With MS0, we obtain for the (100) surface of La2Pt2In in P4/mbm (11.8 Å film) (remark: doubtful: it includes the strain energy of another functional's geometry) a surface energy γ of 1.2 J/m^2. With PBEsol, we obtain for a (111)-oriented surface of cubic Rb2PdI6 (slab thickness = 19.1 Å) a surface energy γ of 0.1 J/m^2. With PET-OMat-S (machine-learned potential), we obtain for a (100)-oriented surface of tetragonal CuAl2AsSe2 in I-4m2, No. 119 (slab thickness = 5.9 Å) a surface energy γ of 0.6 J/m^2. With PET-MAD-S 1.6 (machine-learned potential), we obtain for a (010)-oriented surface of monoclinic Ag2HgSiS3Se in Cm, No. 8 (slab thickness = 11.8 Å) a surface energy γ of 0.3 J/m^2. With HSE06, we obtain for a (010)-oriented surface of orthorhombic RbNa5As2 in Immm, No. 71 (slab thickness = 8.9 Å) a surface energy γ of 0.3 J/m^2. With r2SCAN, we obtain for a (001)-oriented surface of cubic SrCuGe in P2_13, No. 198 (slab thickness = 12.9 Å) (remark: doubtful: it includes the strain energy of another functional's geometry) a surface energy γ of 0.9 J/m^2. With PBEsol, we obtain for a (110)-oriented surface of cubic ScPtSn in F-43m, No. 216 (slab thickness = 11.2 Å) a surface energy γ of 1.4 J/m^2. With MACE-MPA-0 (machine-learned potential), we obtain for a (11-20)-oriented surface of rhombohedral Fe2Co2Ni in R3m, No. 160 (slab thickness = 4.9 Å) a surface energy γ of 2.3 J/m^2. With r2SCAN, we obtain for the (10-10) surface of Ir5Pd in P-3m1 (9.4 Å film) a surface energy γ of 2.8 J/m^2. With HSE06, we obtain for a (11-20)-oriented surface of rhombohedral AgSn2Sb in R-3m, No. 166 (slab thickness = 8.4 Å) (remark: doubtful: it includes the strain energy of another functional's geometry) a surface energy γ of 0.4 J/m^2. With PET-OMat-S (machine-learned potential), we obtain for a (101)-oriented surface of tetragonal HfTa4Si3 in I4/mcm, No. 140 (slab thickness = 11.3 Å) a surface energy γ of 1.9 J/m^2. Calculations on a (010)-oriented surface of monoclinic Ti2NiAs in P2_1/m, No. 11 (slab thickness = 5.4 Å) with r2SCAN yield a surface energy γ of 2.0 J/m^2. Calculations on a (101)-oriented surface of tetragonal Fe2Ge in I4/mmm, No. 139 (slab thickness = 11.3 Å) with PBEsol yield a surface energy γ of 1.8 J/m^2. With HSE06, we obtain for the (11-20) surface of CsPbBiCl6 in P312 (3.7 Å film) a surface energy γ of 0.2 J/m^2. With HSE06, we obtain for a (11-20)-oriented surface of hexagonal SrAuAg in P-6m2, No. 187 (slab thickness = 7.1 Å) (remark: doubtful: it includes the strain energy of another functional's geometry) a surface energy γ of 0.7 J/m^2. Calculations on a (11-20)-oriented surface of hexagonal LaIrZn in P-6m2, No. 187 (slab thickness = 10.8 Å) with GAM yield a surface energy γ of 0.9 J/m^2.